Calculated properties

r2SCAN+rVV10 run on vacancy-compensated Tb-doped HfO2 (monoclinic, P21/c) with 6.25% Tb on cation sites and 1.56% vacancies on O sites, unstressed, disorder represented by a single Hf30Tb2O63 quasirandom cell (remark: not checked against measurements) finished: E − E_Pca2_1 = -31.5 meV per formula unit
RPBE run on HBr adsorbed on the bare (0001) facet of Re, molecular adsorbate, areal density 0.95 nm⁻² (remark: at best metastable, as a reacted form is lower in r2SCAN+rVV10) finished: shortest Br(adsorbate)-Re(surface) bond length = 3.00 angstrom
CCSD(T)//ωB97X-D3(BJ) run on gas-phase dissociation BCl3(PMe3) → BCl3 + PMe3 (remark: not checked against measurements) finished: BDE(0 K) = 1.28 eV
r2SCAN run on a Si vacancy with added 2 H near the interface of Si3N4 on Si(001), 1.2 Å into the Si from interface 1 (remark: one site in one model; one charge is only metastable; includes a wider rearrangement of the stack; the same calculation in HSE06 missed its lab check) finished: (+2/+1) charge transition level above the Si VBM = -0.85 eV, (+2/0) charge transition level above the Si VBM = -1.02 eV, (+1/0) charge transition level above the Si VBM = -1.20 eV, (0/-1) charge transition level above the Si VBM = 1.75 eV, (0/-2) charge transition level above the Si VBM = 1.49 eV
HISS run on defect complex of an oxygen vacancy and an added fluorine atom near the a-Al2O3/a-SiO2 heterointerface, d_int = 0.5 Å (in a-Al2O3, from interface #2) (remark: one site in one model; not checked against measurements) finished: E_bind of F (isolated-atom reference, positive = stable against loss of the atom), same charge 0 with and without the atom = 5.07 eV, binding energy of F relative to a free F atom (positive if bound), Fermi level at the CBM of amorphous Al2O3 = 6.85 eV
r2SCAN run on substitutional N on the O site in amorphous Ga-Zn-O (Ga:Zn = 5:1), at an O site with original Ga–O bond lengths of 1.84, 1.88 and 1.90 Å (remark: a learned potential made the glass; not checked against measurements, and a related check on crystals missed; one site in one model) finished: (+1/-1) CTL above the VBM = 0.79 eV
RPBE run on SiC (F-43m), in tension along [221], other stresses relaxed finished: true tensile stress σ at ε = 15% = 44.0 GPa, true tensile stress σ at ε = 16.2% = 44.3 GPa, true tensile stress σ at ε = 17.5% = 44.0 GPa, true tensile stress σ at ε = 20% = 40.1 GPa
r2SCAN-D4//ωB97X-D3(BJ) run on formation of Ta(CH2)(CH3)2Cl2 and CHF3 from Ta(CH3)3Cl2 and CF3 via gas-phase abstraction (remark: the same calculation in ωB97M-V missed its lab check on transition metals' reaction enthalpies) finished: ΔH_rxn at 298 K = -33.2 kJ/mol
HSE06 run on GaN (gallium nitride), Ge-Ca pair (Ge_Ga–Ca_Ga), charge +1, spin 1/2, about C1 symmetry, nucleus: Ga with 4 N at 1.92 to 1.96 Å, 1.96 Å from the atom with the most spin, the higher in isotropic coupling's size of 2 such finished: ⁶⁹Ga quadrupole coupling constant = 20.8 MHz, asymmetry parameter η = 0.46, ∫(ρ↑ − ρ↓) dV over the atom's Voronoi cell = -0.008 electrons, s contribution to the site's PAW-sphere spin magnetisation = -0.006 electrons, atomic p spin population ρ_p (PAW sphere) = -0.012 electrons, atomic d spin population ρ_d (PAW sphere) = 0.008 electrons
r2SCAN+rVV10 run on low quartz SiO2(10-10) with 7.6 vicinal silanols per square nanometre, etch step (*O)2SiF2 + HCl(g) → (*O)SiClF2 + *OH (HCl breaking the Si-O back bond; once the site has reacted with 1 HF), cell area 1.31 nm² finished: change in the slab's outward dipole per simulation cell from the unreacted surface to the products before desorption = -0.19 e Å
TASK run on vacant Si site near the boundary between SiO2 and a Si(111) substrate, 4.7 Å into Si from interface 2, 4-fold Si-coordinated site (remark: one site in one model; the same calculation in HSE06 missed its lab check) finished: (0/-1) charge transition level above the Si VBM = 0.73 eV
RPBE//rev-vdW-DF2 run on reaction Rh(acac)(cod)* → Rh(cyclo[CH2CH2CHCHCH2CHCHCH])(acac)* + H* on Rh(111) precovered with 5.1 O per nm², 1.57 nm² cell, acac: acetylacetonate, cod: 1,5-cyclooctadiene (remark: the reactant is unbound in this method, so this means little) finished: E_TS − E_IS, with the adsorbed reactant as initial state = 1.32 eV